Computed values

crystal, case, functional, remark, result
"hydrogen interstitial (H_i) in low-density amorphous InGaZnO4, density 5.24 g/cc", independent structural model 1 with 168 atoms, DD-PBE0 + transition-state theory with r2SCAN prefactors, "a learned potential made the glass; the activation energy is too high, to judge by measurements", "log10 of the effective defect diffusivity in cm²/s at 100 °C, Fermi level at the conduction band minimum, including trapping at charge -1 -29.4; log10 of the effective defect diffusivity in cm²/s at 200 °C, Fermi level at the conduction band minimum, including trapping at charge -1 -23.3; log10 of the effective defect diffusivity in cm²/s at 300 °C, Fermi level at the conduction band minimum, including trapping at charge -1 -19.4; log10 of the effective defect diffusivity in cm²/s at 400 °C, Fermi level at the conduction band minimum, including trapping at charge -1 -16.6"
an O vacancy in amorphous Ga2O3, 180-atom sample no. 2, DD-PBE0 + transition-state theory with r2SCAN prefactors, a learned potential made the glass; not checked against measurements; the highest saddle's energy is only estimated, "log10 of the effective defect diffusivity in cm²/s at 100 °C, Fermi level at the conduction band minimum, including trapping at charge 0 -49.1"